| Formula | Case | Theory | Remark | Activation barrier (from the adsorbed state) [eV] | Transition-state energy (relative to the separated reactants) [eV] | Reverse barrier (from the adsorbed products) [eV] |
|---|---|---|---|---|---|---|
| α-cristobalite SiO<sub>2</sub>(101) with a single-silanol density of 4.9 nm⁻² | reaction O-H* + POCl3 → O-POCl2* + HCl (first ligand exchange), A<sub>cell</sub> = 1.63 nm² | r2SCAN+rVV10 | this method missed its lab check on barriers | 1.57 | 0.89 | 2.13 |